Calculated properties

- MnAuSe4 (space group No. 10): r²SCAN average volume per atom 23 Å³ per atom
- alpha-Sr2CrO4 (space group I4/mmm): r2SCAN+U formation energy from the elements -2.8 eV atom⁻¹
- ZrFe2Si2 (space group Pbcm): r²SCAN formation energy from the elements -0.5 eV atom⁻¹
- Na6P4O10·4H2O (space group No. 2): G₀W₀@r2SCAN, before the exciton computed Eg (G0W0, no excitonic correction) 6.63 eV
- PbMnO3 (space group No. 146): r2SCAN+U largest local moment 2.60 μ_B, μ_0M_s 0.53 T, magnetic energy difference ΔE = E_other − EFM (lowest-energy other order) 6 meV per magnetic atom
- LiMnP (space group No. 74): r²SCAN largest local moment 3.87 μ_B, μ_0M_s 0.00 T, magnetic energy difference ΔE = E_other − EFM (lowest-energy other order) -452 meV per magnetic atom
- LiEuCl3 (space group No. 161): r2SCAN+rVV10 crystal density 3.76 g/cm^3, decomposition energy (negative if stable) 61 meV/atom, E_coh per atom 4.08 eV atom⁻¹
- Ge2As2Se5 (space group No. 164): r2SCAN+rVV10 crystal density 5.65 g/cm^3, decomposition energy (negative if stable) 97 meV/atom, E_coh per atom 3.21 eV atom⁻¹